Computed values

Crystal, Symmetry, System, experiment, Theory, Remark, Computed band gap [eV]
PbGeSi4N8, I-4, -, -, HSE, -, 3.40
K6OSe2, "P-3m1, No. 164", +3% shear strain between [1-100] and [0001], -, DSH, -, 3.84
CaSnCl4, "C2/m, No. 12", +1.2% biaxial strain in the (100) plane, -, HSE, -, 3.81
Bi3SbTe3, P21/m, -, -, ωB97X, -, 4.17
SrSnSe2, "P4/mmm, No. 123", -, -, HSE, -, 0.38
Sc4In2AlN7, I4mm, -, -, vdW-DF2, -, 0.32
Sr2SnI6, R-3m, at 1 GPa, -, HSE06+D3, -, 2.42
AcMnTeO6, P312, -, -, BEEF-vdW, -, 0.26
diiron trisulfide (Fe2S3), "P21/m, No. 11", -, -, HSE, doubtful: it relaxed to a cell whose proportions differ from the given one's by over 8%, 0.29
oxygen (O), "C2/m, No. 12", at 3 GPa, -, HSE06+D3(BJ), -, 1.77
PdCu2Te6, "P-31m, No. 162", -, -, HSE, -, 0.00
C12H14N4O2, "P21/c, No. 14", at 3 GPa, -, HSE06+D3, -, 4.10
TiMo2TaSe8, "P-6m2, No. 187", on the lattice of TiMo2TaS8, -, HSE, -, 0.00
M'-LuTaO4, P2/c, "+1.5% biaxial strain in the (010) plane, other dimensions held", -, HSE, -, 5.69
SrMnIn3, "Pm-3m, No. 221", +1% uniaxial strain along [001], -, HSE, -, 0.00
CaTiIrAl, P4/nmm, "-1.5% biaxial strain in the (110) plane, other dimensions held", -, SCAN+rVV10, -, 0.00
NbWMo4, "Cmmm, No. 65", -, -, HSE, -, 0.00
Ga5Al3As8, "Cm, No. 8", at 2 GPa, -, optB86b-vdW, -, 0.93
Sc2CoCrO6, "R-3, No. 148", -, -, HSE, -, 3.64
ZnCdSb8, "P-1, No. 2", -, -, HSE, -, 0.00
SrMgSn2Se4, "P2/m, No. 10", -, -, r²SCAN, -, 0.61
C20H18, "C2, No. 5", -, -, HSE06+D3, -, 3.93
TiVO4, "I-4m2, No. 119", +1.5% biaxial strain in the (001) plane, -, r²SCAN, -, 0.00
SnPb7Se4Te4, "Pm, No. 6", -2.4% biaxial strain in the (010) plane, -, HSE, -, 0.36
LaAuO2, "Pnnm, No. 58", +0.5% biaxial strain in the (010) plane, -, MN12-SX, -, 3.49
palmierite-type strontium orthovanadate, -, -1.5% biaxial strain in the (0001) plane, "unstrained Sr3V2O8 (rhombohedral, R-3m): optical gap = 3.85 eV (fundamental absorption boundary, optical absorption)", B1WC, -, 5.24
Ba2PbO2S2, "P21/m, No. 11", -, -, evGW0@r2SCAN, -, 2.51
Cr3Pt5, "P4/mmm, No. 123", on the lattice of V3Pt5, -, PBEsol+DMFT, -, 0.00
Co4Zn3Sn, "I4/mmm, No. 139", on the lattice of Rh4Zn3Sn, -, HSE, -, 0.00
W2MoSiC4, "P3m1, No. 156", P3m1 order with 30% unlike pairs, -, optB88-vdW, -, 0.00
HgSnSTe, R3m, -, -, GGA-PBEsol, -, 0.00
AgGaTeS, "I212121, No. 24", -, -, HSE03, -, 1.36